First-principles data

## Ru4Ge3Si [R3, #146]
PET-OMat-S (machine-learned potential) results
shear modulus (Hill average): 74.19 GPa
Young's modulus (Hill average): 194.6 GPa
elastic constant C11: 289.6 GPa
elastic constant C12: 122.7 GPa
elastic constant C13: 102.1 GPa
elastic constant C33: 316.6 GPa

## GeSi9C2 [Cm, #8]
r2SCAN results
density of states within about 0.4 eV of the Fermi level: 0.086 states/eV per atom

## In8P2As3Sb3 [P3m1, #156]
MACE-MPA-0 (machine-learned potential) results
remark: without LO-TO splitting
top optical phonon: 315 cm⁻¹

## yttrium scandate (YScO3) [P3m1, #156]
HSE06 results
computed band gap: 5.23 eV
expt.: YScO3 (amorphous): band gap 6.0 eV (film)